| Crystal | Space group | System | Method | V/N [Å^3/atom] |
|---|---|---|---|---|
| MoWCoNi | P4/nmm | superlattice, 1/1 stacking | DFT (PBEsol) | 12.7 |